crystal & symmetry & theory & calculated energy band gap [eV] \\
\hline
RuFe3K4O8 & P-4 & DFT-r2SCAN & 1.18 \\
MgHgMoO4 & F-43m & DFT-HSE06 & 4.31 \\